Calculated properties

formula & symmetry & case & theory & remark & result \\
\hline
clean GaN(10$\bar{1}$0) surface & - & one impact of a neutral 15 eV Ar atom, along the surface normal, projectile path 1.79 Å from N at the top and 1.80 Å from Ga 0.3 Å down from the top, 0 K slab, depths from the highest atom of the host, negative above it & r2SCAN molecular dynamics & one trajectory, not a mean & E$_{kin}$ of the slab at 63.2 fs 5.38 eV; E$_{kin}$ of the slab at 79.8 fs 2.79 eV; E$_{kin}$ of the slab at 93.9 fs 2.67 eV; E$_{kin}$ of the slab at 107.9 fs 4.21 eV; E$_{kin}$ of the slab at 121.9 fs 4.37 eV; E$_{kin}$ of the slab at 163.3 fs 5.31 eV \\
amorphous indium zinc oxide (In:Zn = 1:2 in atomic ratio) with interstitial fluorine & - & site where it relaxes to a fluoride ion in the -1 charge state, F coordinated to Zn (1.90 Å) and In (2.44 Å), Fermi level at the CBM, relative to ½F$_2$ & HSE06 & a learned potential made the glass; not checked against measurements; one site in one model; includes a lasting rearrangement of the glass & E$_f$ (q = -1) -2.88 eV \\
diamond cubic Si & Fd$\bar{3}$m, No. 227 & Te$_\text{Si}$-Ge$_\text{Si}$ pair, charge +1, spin 1/2, about C3v symmetry, nucleus: Si with 4 Si at 2.36 Å, 4.47 Å from the atom with the most spin, mean of 3 alike & HSE06 & probably depends on the cell's size; sensitive to the k-mesh & net unpaired spin inside the atomic Voronoi polyhedron 0.002 electrons; s-projected spin magnetization within the atom's PAW sphere 0.002 electrons \\
Mo(110) with no preadsorbed species & - & band of the antisymmetric Mo-N stretch of NH bonded to three Mo (the lower in wavenumber of 2 such; one mode per cell) at the reacting site after the step NH2* → NH* + H* (earlier: NH2 is adsorbed alone), 1.1 nm² per periodic cell & r2SCAN+rVV10 & such values missed their lab check in r2SCAN+rVV10; the product may have lower forms & ν̃_harm 314 cm-1; harmonic wavenumber ν̃ of the deuterated analogue (D instead of H) 302 cm-1 \\